When the band of the bend of GeH bonded to B, Ge and two Si (2 modes per cell) at the reacting site after the step BH3(g) + H* → BH2* + H2(g) (at a surface Ge atom next to Ge) on Si(001)-(2×1) surface covered with adsorbed hydrogen (2.4 nm² cell) is calculated with GGA-PBEsol (remark: not checked against measurements; the product may have lower forms), the infrared intensity (per cell, field normal to the surface) is 0.9 km/mol. When CrB-type strontium monogermanide (r2SCAN structure, axes c < a < b) is calculated with r2SCAN + Boltzmann transport with a constant mean free path (remark: this method missed its lab check; so anisotropic that a polycrystal's value can lie far from the mean), the ordinary weak-field Hall coefficient at 295 K (negative if electron-like) (field along a) is -19.1 ×10⁻¹⁰ m³/C, the ordinary weak-field Hall coefficient at 295 K (negative if electron-like) (field along b) is 7.84 ×10⁻¹⁰ m³/C, the ordinary weak-field Hall coefficient at 295 K (negative if electron-like) (field along c) is -17.5 ×10⁻¹⁰ m³/C and the ordinary weak-field Hall coefficient at 295 K (negative if electron-like) (averaged over directions) is -9.59 ×10⁻¹⁰ m³/C.